First-principles data

Formula & Symmetry & System & Functional & Remark & Result \\
\hline
hexagonal Pb3CoZr5 & P6_3/mcm & cobalt-site gold (Au_Co), 1 in 4 & PET-OMat-S (machine-learned potential) & - & substitution energy -0.4 eV \\
trigonal Mo5Ta & P-3m1 & - & PET-MAD-S 1.6 (machine-learned potential) & - & heat of formation -0.1 eV atom⁻¹ \\
rhombohedral Mo3Te4 & R-3 & tellurium-site phosphorus (P_Te) (3-fold site), 1 in 16 & HSE06 & - & substitution energy 1.1 eV \\
trigonal ordered LaAgSi0.5Sn0.5 & P3m1 & - & r2SCAN & - & DOS within ~0.4 eV of EF 0.241 states/eV per atom \\
rhombohedral AlLuMgO4 & R3m & (11-20) surface plane, 8.4 Å film & HSE06 & - & calculated electronic band gap 4.8 eV \\
orthorhombic Cs2Te3 & Immm & neutral tellurium monovacancy (V_Te) (4-fold site), 35-atom cell & HSE06 & doubtful & net magnetic moment of the simulation cell (spin only) 2 μB \\
monoclinic ordered InSe0.75S0.25 & Pm & atomically thin sheet, 1 layer & MACE-MPA-0+D3(BJ) (machine-learned potential) & - & cleaving energy 0.3 J/m^2 \\
monoclinic CrSc2C2 & C2/m & scandium-site niobium (Nb_Sc) (4-fold site), 1 in 12 & OFR2 & - & DOS within ~0.4 eV of EF 0.583 states/eV per atom \\